First-principles data

| crystal | space group | case | theory | computed energy band gap [eV] |
|---|---|---|---|---|
| ordered Si<sub>0.5</sub>Sn<sub>0.5</sub> | Imm2 | -3% uniaxial strain along [001] | HSE06 | 0.33 |
| Ga<sub>4</sub>SiO<sub>8</sub> | C2/m | +3% biaxial strain in the (001) plane | HSE06 | 4.14 |
| Al<sub>2</sub>BeTe<sub>2</sub>Se<sub>2</sub> | P1 | - | PBEsol | 1.74 |
| Sc2PbSnO6 | R3 | +3% biaxial strain in the (0001) plane, other dimensions held | HSE06 | 3.47 |
| In<sub>2</sub>Au<sub>2</sub>MgCa | P-3m1 | on the lattice of SrMgAu2In2 | r2SCAN+SOC | 0.00 |
| W<sub>2</sub>GaAlSc<sub>2</sub>O<sub>12</sub> | P-3 | - | HSE06 | 3.77 |
| TlRb<sub>2</sub>NaI<sub>6</sub> | R-3 | - | r2SCAN | 0.85 |
| HfZnN<sub>2</sub> | P3m1 | - | evGW0@r2SCAN | 3.35 |